Simulation summary

wurtzite BeTe in P63mc, carriers: holes by PBEsol, with the gap widened to HSE06's → electronic permittivity with the gap widened to HSE06's 6.8, static permittivity with the gap widened to HSE06's 7.9